crystal	space group	case	method	remark	net spin magnetic moment per cell [Bohr magnetons]	largest atomic spin magnetic moment [Bohr magnetons]
orthorhombic Cd7S3Se2Te2	Imm2	tellurium-site antimony, 1 in 4	DFT (PBEsol)	doubtful	0.093	0.022
LaTaN2O	Pbcm	neutral La vacancy, 40-atom cell	DFT (r2SCAN)	-	3	0.370